According to r2SCAN, LaHfNbO₅ (P2₁) has a ΔEf of -3.5 eV atom⁻¹.
According to r2SCAN, Lu2Ta3ReRu8OsSn5 (Pmm2) has a ΔEf of -0.4 eV atom⁻¹.
At the r2SCAN level, Ca₄SnO₅ (Pmm2) shows a ΔEf of -2.8 eV atom⁻¹.
According to r2SCAN, TlAuSe (Pmma) has a ΔEf of -0.3 eV atom⁻¹.